Computed values

Task: estimate the DFT-LDA result for Hf1 N1 Zr1 in P3m1 (remark: doubtful: it includes the strain energy of another functional's geometry).
Answer: E_form -1.50 eV per atom